DFT results

- Ni (Fm-3m), no spin: RPBE (remark: doubtful) electronic density of states near the Fermi level (within about 0.4 eV) 2.221 states/eV per atom
- cubic CuIr₂S₄, -1.5% biaxial strain in the (001) plane: DFT-PBE (remark: doubtful) electronic density of states near the Fermi level (within about 0.4 eV) 0.498 states/eV per atom
- orthorhombic BiVAs₂Br₂ (No. 25): r2SCAN+rVV10 electronic density of states near the Fermi level (within about 0.4 eV) 0.279 states/eV per atom, maximum local spin moment 2.413 μB
- orthorhombic Ti₄Si₃Ge (No. 47), +2% biaxial strain in the (010) plane: optB88-vdW electronic density of states near the Fermi level (within about 0.4 eV) 0.592 states/eV per atom
- ZrCo6Ge3Si3 (P-6m2): PW91 electronic density of states near the Fermi level (within about 0.4 eV) 0.664 states/eV per atom
- hexagonal Mo₃ReS₈ (No. 187): optB88-vdW electronic density of states near the Fermi level (within about 0.4 eV) 0.278 states/eV per atom
- HfNbTi2O8 (Pmmm), +2% biaxial strain in the (001) plane: DFT (LDA) electronic density of states near the Fermi level (within about 0.4 eV) 0.455 states/eV per atom
- trigonal NbW₂ZrSe₈ (No. 156): DFT-PBE electronic density of states near the Fermi level (within about 0.4 eV) 0.332 states/eV per atom
- HfZr6CN6 (Cm): DFT (LDA) electronic density of states near the Fermi level (within about 0.4 eV) 0.300 states/eV per atom
- monoclinic FeNi₃B₃ (No. 9): DFT-PBE electronic density of states near the Fermi level (within about 0.4 eV) 0.579 states/eV per atom, spin polarisation near the Fermi level -18.48 %, maximum local spin moment 1.232 μB
- hexagonal IrRh₂Co₉ (No. 189), +2.25% biaxial strain in the (0001) plane, other dimensions held: DFT-PBEsol (remark: doubtful: the average over energy may be far from the value at the Fermi level itself, and can even change the other way) electronic density of states near the Fermi level (within about 0.4 eV) 1.179 states/eV per atom
- orthorhombic FePtPdNi (No. 25): DFT-PBE electronic density of states near the Fermi level (within about 0.4 eV) 0.965 states/eV per atom, spin polarisation near the Fermi level -53.07 %, maximum local spin moment 3.155 μB
- hexagonal Nb₄Al₃C₆ (No. 194): revTPSS electronic density of states near the Fermi level (within about 0.4 eV) 0.221 states/eV per atom
- tetragonal TiTaNbCo₉ (No. 99): DFT-r2SCAN electronic density of states near the Fermi level (within about 0.4 eV) 1.067 states/eV per atom
- orthorhombic MnFe₂Co₂Ni₇ (No. 47), -3% biaxial strain in the (001) plane, other dimensions held: DFT-PBE electronic density of states near the Fermi level (within about 0.4 eV) 0.878 states/eV per atom, spin polarisation near the Fermi level -28.11 %, maximum local spin moment 3.001 μB, average in-plane stress (tensile positive) -14.54 GPa
- orthorhombic NbW₂ReS₈ (No. 25), -1.6% biaxial strain in the (010) plane: r2SCAN+D3(BJ) electronic density of states near the Fermi level (within about 0.4 eV) 0.351 states/eV per atom, total energy per atom referenced to zero strain 8.374 meV atom⁻¹, average in-plane stress (tensile positive) -4.370 GPa
- monoclinic MoV₃O₈ (No. 12): DFT-PBEsol electronic density of states near the Fermi level (within about 0.4 eV) 0.598 states/eV per atom, spin polarisation near the Fermi level 37.60 %
- orthorhombic TiMoS₅ (No. 31), at 4 GPa: TPSS electronic density of states near the Fermi level (within about 0.4 eV) 0.552 states/eV per atom
- Bi-2212 (Bi₂Sr₂CaCu₂O₈) (No. 139), at 3 GPa: PBE+D3(BJ) electronic density of states near the Fermi level (within about 0.4 eV) 0.163 states/eV per atom
- trigonal Hf₄ZrSe₉Te (No. 156): PBE+D3(BJ) electronic density of states near the Fermi level (within about 0.4 eV) 0.136 states/eV per atom
- monoclinic GaNbTe₄ (No. 10): PBE+D3(BJ) electronic density of states near the Fermi level (within about 0.4 eV) 0.518 states/eV per atom
- trigonal PbVGe₂ (No. 156): DFT-PBE (remark: doubtful) electronic density of states near the Fermi level (within about 0.4 eV) 0.633 states/eV per atom, spin polarisation near the Fermi level 26.06 %, maximum local spin moment 2.020 μB
- WMoB4 (P-3m1), P-3m1 order with 14% unlike pairs: SCAN electronic density of states near the Fermi level (within about 0.4 eV) 0.268 states/eV per atom
- trigonal Ti₃Mo₃C₂N₄ (No. 164): vdW-DF-C09 electronic density of states near the Fermi level (within about 0.4 eV) 0.457 states/eV per atom
- WHfV2O8 (Cmmm), spins ferromagnetic: DFT (LDA) electronic density of states near the Fermi level (within about 0.4 eV) 0.558 states/eV per atom, spin polarisation near the Fermi level 48.77 %, maximum local spin moment 1.341 μB
- monoclinic CSi₃ (No. 8): DFT-r2SCAN electronic density of states near the Fermi level (within about 0.4 eV) 0.214 states/eV per atom
- trigonal Ti₄ZrS₂Se₈ (No. 164), at 6 GPa: PBE+D3(BJ) electronic density of states near the Fermi level (within about 0.4 eV) 0.310 states/eV per atom
- trigonal Pb₆O (No. 163), -1% biaxial strain in the (0001) plane: PW91 electronic density of states near the Fermi level (within about 0.4 eV) 0.444 states/eV per atom
- orthorhombic Ti₂NbVSe₈ (No. 47): DFT (LDA) electronic density of states near the Fermi level (within about 0.4 eV) 0.570 states/eV per atom, spin polarisation near the Fermi level 21.18 %, maximum local spin moment 0.729 μB
- monoclinic TaNbN₂ (No. 6): DFT-r2SCAN electronic density of states near the Fermi level (within about 0.4 eV) 0.072 states/eV per atom
- monoclinic W₂V₂S₅Te₃ (No. 8), +1.2% biaxial strain in the (100) plane: PBE+D3(BJ) electronic density of states near the Fermi level (within about 0.4 eV) 0.454 states/eV per atom, total energy per atom referenced to zero strain 2.750 meV atom⁻¹, average in-plane stress (tensile positive) 2.131 GPa
- monoclinic TaNbSi₄ (No. 3): DFT-r2SCAN electronic density of states near the Fermi level (within about 0.4 eV) 0.280 states/eV per atom